First-principles data

near-interfacial V_O in an amorphous Al2O3/InGaZn4O7 bilayer, both layers amorphous, 2.1 Å into the amorphous Al2O3 from interface 2, total charge +2, reaction: H in the O vacancy + H on a nearby anion → the vacancy + H2 | HISS (remark: one path at one site in one model; not checked against measurements) | forward barrier 1.37 eV
ZrI4 adsorbed on bare Cu(111), coverage 1.14 per nm², intact | vdW-DF2 | shortest bond from adsorbate Zr to surface Cu 2.57 Å
CCCC* → CCC* + C* on Si-terminated Mo3Si(110) | harmonic transition-state theory on rev-vdW-DF2 (remark: this method missed its lab check on barriers) | log10 of the forward rate constant in s⁻¹ (200 °C) -6.4 | log10 of the forward rate constant in s⁻¹ (300 °C) -2.9 | log10 of the forward rate constant in s⁻¹ (400 °C) -0.4 | log10 of the backward rate constant in s⁻¹ (300 °C, per site at unit coverages) 5.6
amorphous In-Ga-Zn oxide (In:Ga:Zn = 1:3:2), Ga atom (bonded to 4 O at 1.82 to 1.86 Å) (the higher in coupling of 2 such), defect-free, quenched sample 2 | HSE06 on r²SCAN geometries (remark: such values missed their lab check; a learned potential made the glass; the sign means little, as η is near 1) | quadrupole coupling C_Q of ⁷¹Ga 13.9 MHz
isolated neutral Na–Bi diatomic system, lowest electronic state found, relative to the separate atoms | scalar-relativistic PBE0 (remark: not checked against measurements; lacks spin-orbit coupling, which matters here) | interaction energy (0.9 Å apart) 190.9 eV | interaction energy (1 Å apart) 122.2 eV | interaction energy (1.1 Å apart) 79.01 eV | interaction energy (1.2 Å apart) 52.00 eV | interaction energy (1.3 Å apart) 34.94 eV | interaction energy (1.4 Å apart) 23.96 eV
SiCl3⁻ + Br dissociation channel of electron attachment to an isolated SiCl3Br molecule | CCSD(T)//ωB97X-D3(BJ) (remark: not checked against measurements) | thermochemical threshold energy at 0 K 1.00 eV
diffusion of the pair of substitutional Ge and a vacancy on Si sites along the Σ5 (001) twist grain boundary in diamond-cubic Si, charge 0 | PBEsol (remark: not checked against measurements; a lower path may exist) | migration barrier (along [-130]) 1.95 eV
gas-phase reaction SnCl3(NHiPr) → SnCl3(NH2) + propene | CCSD(T)//PBE0-D3(BJ) (remark: not checked against measurements) | reaction enthalpy at 298 K 71.4 kJ/mol
Rh(acac)(CO)2/O2/CH3OH thermal ALD process for Rh on Rh(111), doses: 10 Pa for 2 s then 100 Pa for 10 s then 100 Pa for 10 s, with 5 s purges, acac: acetylacetonate | a mean-field microkinetic model on r²SCAN+rVV10//rev-vdW-DF2 (worse than guessing on published processes) (remark: this model missed its lab check; depends on steps whose barriers are unknown; the model has no sink for the precursor's carbon, so any that stays limits growth; the slab's lower magnetic state isn't used; self-limited growth) | net Rh growth per cycle (300 °C) 4.8 atoms/nm²
Si dangling bond (backed by two Si and one O) near the interface of SiO2 on Si(001) (model 3), 0.7 Å into the Si from interface 2, total charge 0, reaction: Si-H → bare Si + H in a nearby bond | RPBE (remark: one path at one site in one model; the same calculation in HSE06 missed its lab check) | forward barrier 2.67 eV | reverse barrier 0.67 eV | reaction energy (final less initial state) 2.00 eV
WCl5* dissociation to WCl4* + Cl* over Si-precovered, Si-terminated tetragonal WSi2(112) (14.5 adatoms/nm²), 1.24 nm² cell | harmonic transition-state theory on RPBE//rev-vdW-DF2 (remark: the search may have missed a lower arrangement of the layer) | log10 of the forward rate constant in s⁻¹ (200 °C) 12.6 | log10 of the forward rate constant in s⁻¹ (300 °C) 12.6 | log10 of the forward rate constant in s⁻¹ (400 °C) 12.7 | log10 of the reaction probability per collision from the gas (300 °C) 0.0
Ru (0001), bare, reaction Ru(dmbd)(CO)3 → C9H9O3Ru* + H* (by C-H scission; Ru(dmbd)(CO)3 = tricarbonyl(2,3-dimethylbutadiene)ruthenium) at a full inhibitor layer of 3-hexyne (bound by hexyne → C6H9* + ½ H2; 3.2 per nm²), less one molecule per cell,, 1.57 nm² cell, gas at 10 Pa | transition-state theory on optB88-vdW//r²SCAN+rVV10 (remark: not checked against measurements; a product has no bond to the surface, and might desorb; assumes that the H is carried off; with estimated vibrations) | log10 of the net rate per site in s⁻¹, ignoring competing reactions (150 °C) -12.9 | log10 of the net rate per site in s⁻¹, ignoring competing reactions (250 °C) -11.0 | log10 of the net rate per site in s⁻¹, ignoring competing reactions (350 °C) -9.7
a-GaZnO (Ga:Zn = 1:1), O atom (bonded to 2 Ga and 1 Zn; 3.46 Å from the defect) at interstitial H (charge -1; as H on metal; nearest metals Zn at 1.7 Å, Zn at 1.9 Å, Zn at 2.3 Å, Zn at 2.8 Å and Zn at 3.0 Å) | LAK on r²SCAN geometries (remark: such values missed their lab check; a learned potential made the glass; usually not the lowest form at this charge; includes a lasting rearrangement of the glass) | quadrupole coupling C_Q of ¹⁷O -4.76 MHz
β-SiC, Cu_Si defect | HSE06 (remark: this method missed its lab check) | highest stable charge 1 e
loss of SH from AsCl2(SH) to give AsCl2 in the gas phase | PBE0-D3(BJ)//ωB97X-D3(BJ) (remark: not checked against measurements) | bond dissociation energy at 0 K 2.49 eV
aqueous cleavage of the Si-O bond of SiF3-OSi(OH)3 (a cluster model of SiO2) by water (helped by NH4⁺), 3 further explicit waters, etchant at 1 mol/L, associative path | PBE0-D3(BJ)/SMD//B3LYP-D4 (remark: this method missed its lab check; the change with temperature is unreliable) | log10 of the Eyring rate per bond in s⁻¹ (80 °C, 1 mol/L of etchant) 4.8
clean NiAl(110), C atom (in CH3; bonded to 3 H, and to Al and 2 Ni of the surface) of reacted GaMe3 (split into C2H6Ga (on Ni) and CH3 (on Al and Ni)), coverage 1.08 per nm² | r²SCAN ΔSCF on r²SCAN+rVV10 geometries (remark: not checked against measurements; other products may be lower) | core-level C 1s binding-energy shift (relative to C bonded to 3 H and Ga in gaseous GaMe3, after adding the adsorbate-free surface's work function) -0.70 eV | initial-state part of the C 1s shift (relative to C bonded to 3 H and Ga in gaseous GaMe3, after adding the adsorbate-free surface's work function) 2.27 eV | final-state (screening) part of the C 1s shift (relative to C bonded to 3 H and Ga in gaseous GaMe3, after adding the adsorbate-free surface's work function) -2.97 eV
zinc- and tungsten-codoped wurtzite GaN, with 6.25% and 2.08% of cation sites occupied, respectively, stress-free, one quasi-random Ga44Zn3WN48 cell | r²SCAN+rVV10 | mean Born effective charge of N (perpendicular to c) -2.63 e | mean Born effective charge of N (along c) -2.78 e
gaseous Ta(SiMe3)F4⁻, doublet, anion of: tetrafluoro(trimethylsilyl)tantalum | ωB97X-D3(BJ) | zero-point energy 3.221 eV
[Co(NCS)(H2O)5]+ in aqueous media, octahedral, quartet, ligand bound by 1 N; ligand, in any protonation state: thiocyanate | ωB97M-V/SMD//B3LYP-D4 with no outer waters | intrinsic atomic orbital charge on Co 1.43 e | intrinsic atomic orbital charge on the NCS ligand -0.85 e | mean intrinsic atomic orbital charge per water ligand 0.09 e | intrinsic atomic orbital charge on the most positive H 0.434 e | spin population on Co 2.80
wurtzite AlN with hafnium substituted on 12.5% of cation sites and a compensating cation-vacancy concentration of 4.17% of cation sites, stress-free, one quasi-random Al40Hf6N48 cell, lowest unconstrained path found for polarization reversal in 48 formula units | LDA (remark: not checked against measurements) | switching barrier 70.8 meV per formula unit
wurtzite InN, Co_In defect | HSE06 | distance from the Co atom to its nearest neighbour, N (charge +1) 1.92 Å | displacement of the Co atom from the lattice site (charge +1) 0.01 Å | distance from the Co atom to its nearest neighbour, N (charge 0) 1.98 Å | displacement of the Co atom from the lattice site (charge 0) 0.01 Å
OH⁻-induced rupture of the Si–H bond of Si(OH)3-H in aqueous media, 3 further explicit waters, etchant at 1 mol/L, associative path | ωB97M-V/C-PCM//B3LYP-D4 (remark: this method missed its lab check) | Gibbs energy of the product complex relative to the separated reactants (25 °C) -99.0 kJ/mol
beta-Ga2O3 (space group C2/m), V_Ga defect, charge 0, spin 1/2, on the Ga site with 4 O at a mean 1.84 Å, about C1 symmetry, nucleus: Ga with 5 O at 1.88 to 2.10 Å, 3.79 Å from the atom with the most spin | PBEsol on HSE06 geometries (remark: this charge is never the stable one; the isotropic part lacks core polarization) | isotropic ⁶⁹Ga hyperfine coupling a -5.21 MHz | axial ⁶⁹Ga hyperfine coupling b (A∥ = a + 2b) 0.83 MHz